Computed values

At the DFT (PBE) level, B1 N1 P2 (Pmm2) shows a density of 3.357 g/cm³, a mean distance to the nearest neighbour of 1.844 Å, a lattice constant a of 2.899 Å, a lattice constant b of 3.747 Å, a lattice constant c of 3.952 Å and a mean distance from the P site to its 4 nearest neighbours of 2.116 Å.
At the DFT (PBEsol) level, the gadolinium lanthanum ruthenium silicide GdLaRu₄Si₄ (Cmmm) (biaxially strained by +1% in the (010) plane) shows a density of states within about 0.2 eV of the Fermi level of 0.519 states/eV per atom, a spin polarisation near the Fermi level of -4.38 %, a largest spin moment on one atom of 6.807 μB, an energy relative to the unstrained cell of 3.153 meV/atom and a mean in-plane stress, positive in tension of 3.110 GPa.
At the CHGNet 0.3.0 (machine-learned potential) level, the tin lead sulfide SnPb₃S₄ (Cmmm) (pressure: 2 GPa) (remark: without LO-TO splitting) shows a highest zone-center phonon of 222 cm⁻¹.
According to DFT (PBE), the indium gallium arsenide InGa₂As₃ (P6₃mc) has a formation energy of -0.28 eV per atom.
According to BLYP, WV3O8 (C2/m) has a density of states within about 0.4 eV of the Fermi level of 0.511 states/eV per atom, a spin polarisation near the Fermi level of 79.75 % and a largest spin moment on one atom of 1.521 μB.
At the DFT (PBE) level, the strontium titanium oxide SrTiO₃ (R3m) (same cell size and shape as BaTiO₃) shows a lowest optical phonon at the zone centre (negative if imaginary) of 88.47 cm⁻¹, a mean electronic relative permittivity of 5.148, a long-wavelength refractive index (mean over directions) of 2.269 and a birefringence (extraordinary less ordinary index) of -0.174. As measured, unstrained SrTiO3 (Pm-3m) has an electronic permittivity of 6.1 (refractive index squared). As measured, unstrained SrTiO3 (cubic, Pm-3m) has a refractive index of 2.41 (mean index). As measured, unstrained SrTiO3 (phase not stated) has a size of the birefringence of 0.001 (single crystal, 99% 18O-substituted, ferroelectric, approximate low-temperature maximum, zero field, rotating analyzer).
According to HSE03, a two-dimensional structure of As1 Se3 Sn1 (ΔL/L0 = +4.8% along the in-plane direction orthogonal to a shortest lattice vector, other dimensions clamped) has a computed smallest direct gap of 1.261 eV.
According to HSE06@PBE, a two-dimensional structure of tungsten molybdenum sulfide WMoS₄ (-2% in-plane uniaxial strain perpendicular to the shortest lattice vector) has an ionization energy of 6.00 eV.
According to vdW-DF2, the scandium gallium nitride Sc₃Ga₂N₅ (I4/mmm) (remark: doubtful: the gap is so narrow that the bands may be crossed or inverted) has a computed smallest direct gap of 0.068 eV.
According to PW91+U, Ca3VO4 (Pm-3m) has a largest spin moment on one atom of 2.658 μB.
At the DFT (PBE) level, MoCoSi (P-62m) (+1.5% uniaxial strain along [11-20]) shows a lattice constant a of 6.046 Å, a lattice constant c of 3.597 Å, a density of 7.939 g/cm³, a mean distance to the nearest neighbour of 2.384 Å, a shortest distance from Mo to its first shell of neighbours of 2.513 Å and a longest distance from Mo to its first shell of neighbours of 3.185 Å.
At the DFT (PBEsol) level, the Ta-W-Co compound Ta₂WCo₉ (R3m) (uniaxial strain ε = +0.75% along [112̄0]) shows a mean transverse strain of -0.199 %.
At the DFT (PBEsol) level, ScNi3 (Pm-3m) shows a magnetic moment of 0.13 μB per atom.
According to RPBE, the rubidium copper vanadium nitride RbCuVN₂ (P4̄m2) (remark: doubtful: it includes the strain energy of another functional's geometry) has a formation energy of -0.11 eV per atom.
At the revTPSS level, Mg2ZrGeO6 (R3) (on the lattice of Mg2TiGeO6) shows a computed band gap of 4.32 eV.
According to DFT (PBEsol), a two-dimensional structure of Br1 N1 Zr1 (under an in-plane biaxial strain of +2%) has an electron affinity of 4.73 eV.
At the PBEsol+D3(BJ) level, the beryllium mercury magnesium telluride BeHg₂Mg₂Te₅ (R3m) shows a hole mass (harmonic mean over directions) of 0.200 m_e.
According to DFT (PBEsol), Ge1 Hf1 O4 (R3̄m) (same cell size and shape as HfZrO₄) has an electron effective mass of 0.30 electron masses.
According to DFT (PBEsol), the yttrium scandium indium nitride Y₂ScInN₄ (P2/m) has a mean distance from the In site to its 6 nearest neighbours of 2.365 Å.
At the DFT (PBEsol) level, Hg6 S5 Se1 (P3̄m1) shows a volume of 20.8 Å³ per atom.
At the DFT (PBE) level, rhombohedral Sb (biaxially strained by +1% in the (0001) plane) (remark: doubtful) shows a density of states within about 0.2 eV of the Fermi level of 0.084 states/eV per atom.
According to MACE-MPA-0 (machine-learned potential), W2MoO9 (P4/mmm) has a volume of 14.4 Å³ per atom.
At the PBE+rVV10L level, a two-dimensional structure of Bi3 Sb1 Se2 Te4 (under an in-plane biaxial strain of +1.5%) shows a computed band gap of 0.79 eV.
According to DFT (PBE), the Ti-Mo-Al compound TiMoAl₂ (Pmmm) (pressure: 3 GPa) has a volume of 15.4 Å³ per atom.
At the DFT (PBE) level, the gallium scandium nitride GaSc₃N₄ (P6̄m2) (remark: doubtful) shows a mean electronic relative permittivity of 7.702.
At the PET-OMAD-S (machine-learned potential) level, YPt2InP (P4/nmm) (at 10 GPa) shows a volume of 17.9 Å³ per atom.
At the r2SCAN+rVV10 level, Pb2ZrTiO6 (P4mm) (-1.2% biaxial strain in the (001) plane) shows a lowest optical phonon at the zone centre (negative if imaginary) of 41.57 cm⁻¹.
At the r2SCAN+D3(BJ) level, the indium gallium selenide InGa₃Se₄ (P3m1) shows a hole mass (harmonic mean over directions) of 0.288 m_e.
At the DFT (PBEsol) level, Ge2 Si1 (C2/m) shows a volume of 21.9 Å³ per atom.
According to DFT (PBEsol), the sodium calcium zirconium oxide Na₂CaZrO₄ (P1̄) has an energy relative to the C2/m order of -11.44 meV/atom.
At the DFT (PBEsol) level, a two-dimensional structure of niobium molybdenum sulfide NbMoS₄ shows an electron affinity of 5.89 eV.
At the DFT (PBEsol) level, S3 Sb4 Te3 (Immm) (pressure: 4 GPa) shows a volume of 25.2 Å³ per atom.